Within r²SCAN, beta-cristobalite SiO2 [I-42d] (+4.5% biaxial strain in the (100) plane) is found to have a strain energy per atom of 18.08 meV per atom and an average in-plane stress (σxx + σyy)/2 (tensile > 0) of 4.459 GPa.
Within r²SCAN, In2AlP2As [P3m1, no. 156] (+0.5% isotropic strain within the (0001) plane) is found to have a strain energy per atom of 0.573 meV per atom and an average in-plane stress (σxx + σyy)/2 (tensile > 0) of 0.758 GPa.
Ta2O5 [Cmmm, no. 65] (+3.6% isotropic strain within the (100) plane) was studied in r2SCAN+rVV10, where its strain energy per atom equals 52.64 meV per atom and its average in-plane stress (σxx + σyy)/2 (tensile > 0) equals 16.01 GPa.
Li3NbS3Te [R3m, no. 160] (-1% isotropic strain within the (0001) plane) was studied in PET-OMat-S (machine-learned potential), where its strain energy per atom equals 0.281 meV per atom and its average in-plane stress (σxx + σyy)/2 (tensile > 0) equals -0.149 GPa.
Within HSE06+D3(BJ), 1T-TiS2 (under +2.4% shear between [1-100] and [11-20]) is found to have a strain energy per atom of 2.306 meV per atom and a shear stress τ of 1.713 GPa.
Within PBEsol, Cu2CdSiS4 [Pmn2_1, no. 31] (-1.5% uniaxial strain parallel to [010]) is found to have a strain energy per atom of 1.090 meV per atom and a σ_uniaxial (tensile > 0) of -1.237 GPa.
Within PBEsol, InTaO4 [Cmmm, no. 65] (+1% uniaxial strain parallel to [100]) is found to have a strain energy per atom of 1.483 meV per atom and a σ_uniaxial (tensile > 0) of 4.158 GPa.
Within TPSS, Mg4GeSe5 [I4/m, no. 87] (+1.5% biaxial strain parallel to (001), zero out-of-plane strain) is found to have a strain energy per atom of 3.201 meV per atom and an average in-plane stress (σxx + σyy)/2 (tensile > 0) of 2.215 GPa.
Na2LaBiTeS3 [Pm, no. 6] (+1% uniaxial deformation along [001], cell otherwise fixed) was studied in LDA, where its strain energy per atom equals 0.692 meV per atom and its σ_uniaxial (tensile > 0) equals 0.795 GPa.
Within r2SCAN+SOC, Mg2Zn2SeTe3 [P-4m2, no. 115] (under +0.75% shear between [100] and [001]) is found to have a strain energy per atom of 0.116 meV per atom and a shear stress τ of 0.168 GPa.
Ta4Nb4MnFe [Cmmm] (+0.8% uniaxial strain along [010]) was studied in r²SCAN (remark: doubtful), where its strain energy per atom equals 1.000 meV per atom.
hcp Al [P6_3/mmc, no. 194] (+1.6% uniaxial strain parallel to [0001]) was studied in vdW-DF2 (remark: doubtful), where its strain energy per atom equals 0.807 meV per atom.